Simulation summary

Calculations on Zr substituting for La in La2Cu2O5 [Pbam] (1 in 8) with HSE06 yield a density of states within about 0.4 eV of the Fermi level of 0.198 states/eV per atom. With PBEsol, we obtain for a neutral niobium-on-zirconium antisite (Nb(Zr)) (site 1 of 2) in hafnium zirconium niobium nitride HfZr2NbN4 [No. 119] (32-atom simulation cell) a density of states within about 0.4 eV of the Fermi level of 0.387 states/eV per atom. Calculations on a gallium substitutional on boron (Ga(B)) in Ni2B (dinickel boride) [No. 140] (1/8 substitution) with PBEsol yield a density of states within about 0.4 eV of the Fermi level of 0.690 states/eV per atom. Calculations on V2TiMoS8 [Pmm2] with r2SCAN yield a density of states within about 0.4 eV of the Fermi level of 0.373 states/eV per atom, a spin polarisation near the Fermi level of 21.30 % and a largest spin moment on one atom of 0.884 μB. With r²SCAN+SOC, we obtain for Zn substituting for Ga (13-fold site) in YRuCo2Ga4 [R-3m] (1 in 16) a density of states within about 0.4 eV of the Fermi level of 0.568 states/eV per atom. Calculations on ZrNi6Al intermetallic [No. 123] with MS-PBEl yield a density of states within about 0.4 eV of the Fermi level of 0.673 states/eV per atom. With r2SCAN, we obtain for Sr2Ag3Zn intermetallic [No. 69] a density of states within about 0.4 eV of the Fermi level of 0.494 states/eV per atom. With r2SCAN, we obtain for a zirconium substitutional on titanium (Zr(Ti)) (site 2 of 3) in titanium aluminum nitride Ti5Al2N3 [No. 166] (1/20 substitution) a density of states within about 0.4 eV of the Fermi level of 0.437 states/eV per atom.